am-SiO₂ with a surface concentration of 4.1 Si-CH₃ moieties per nm², F atom (in C4F5; bonded to C; F-C 1.30 Å) of reacted hexafluorobutadiene (split into C5H3F5 (with CH3 from the slab, with no bond to the surface) and F (on Si)), surface concentration Γ = 0.69 nm⁻²
functional: HSE06 ΔSCF on r²SCAN+rVV10 geometries
remark: not checked against measurements; one small patch, and a learned potential made the glass; other products may be lower
F 1s CLS relative to the F atom bonded to C in gas-phase C₄F₆, d(F–C) 1.35 Å: -0.11 eV